First-principles data

We ran LDA on K2Li2TiSe4 in C222 and found that its volume per atom is 24.4 Å3/atom.
When GeSc2Te4 in R-3m (biaxially strained by +1.5% in the (0001) plane) is calculated with rVV10, the volume per atom is 30.7 Å3/atom.
When PdNiAgIn2 in P3m1 (at 8 GPa) is calculated with LDA, the density of electronic states g(E) within roughly 0.2 eV on either side of the Fermi level is 0.489 states/eV per atom.
When Hg3MgSe2Te2 in Cmm2 is calculated with PBEsol (remark: without LO-TO splitting), the top zone-centre optical mode is 281 cm⁻¹.